DFT results

Formula; Space group; Case; Method; Remark; Result
monoclinic Ga₂O₃; -; defect pair of lithium replacing gallium and an interstitial hydrogen atom, Ga sublattice position coordinated by 4 O atoms, mean separation 1.84 Å, total spin magnetization 1 μB (charge state 0), 0 μB (charge state -1); DD-r2SCAN; such barriers missed their lab check, and real ones can be far lower; "classical electron trapping barrier from configuration-coordinate potential energy curves, defect charge 0 before capture 0.61 eV; non-radiative electron-capture barrier by Marcus theory, starting from charge state 0 0.75 eV"
baddeleyite-type HfO₂; -; defect pair of carbon replacing oxygen and silicon replacing hafnium, 4-coordinate O site, mean O–Hf bond length 2.20 Å, spin-only moments 0 μB (charge +2) and 1 μB (charge +1), charge +2 in a higher-lying local minimum; DD-r2SCAN; "it has rearranged away from the named sites; one charge is never the lowest (negative U); the host also self-traps holes; such barriers missed their lab check, and real ones can be far lower"; "classical barrier for hole capture at charge state +1 (configuration-coordinate diagram) 0.43 eV; nonradiative hole capture barrier in the Marcus approximation, charge state +1 before capture 0.38 eV"
4H-SiC; P6₃mc; defect pair of vanadium replacing silicon and an interstitial hydrogen atom, at the k site of Si, total magnetic moment 1 μ_B for q = +1 and 2 μ_B for q = 0; r2SCAN meta-GGA; "from an extrapolated curve; such barriers missed their lab check, and real ones can be far lower"; classical electron trapping barrier from configuration-coordinate potential energy curves, defect charge +1 before capture 1.31 eV